Simulation summary

Within HSE06, Mg2YAsO6 (R3) is found to have a density of 4.732 g/cm³, a mean distance to the nearest neighbour of 1.917 Å, a lattice constant a of 5.178 Å, a lattice constant c of 13.98 Å and a mean distance from the As site to its 6 nearest neighbours of 1.852 Å.